{"compound": "gaseous LaMeCl2", "system": "name: dichloro(methyl)lanthanum", "method": "ωB97M-V//ωB97X-D3(BJ)", "contribution of lanthanum 6s atomic orbitals to the molecular orbital holding the excess electron in the relaxed anion [%]": 43, "contribution of lanthanum 5d atomic orbitals to the molecular orbital holding the excess electron in the relaxed anion [%]": 38, "residual weight of the relaxed anion's extra-electron orbital after projecting out the occupied free-atom shells [%]": 18, "RMS radius of the excess-electron orbital in the relaxed anion [Å]": 2.5}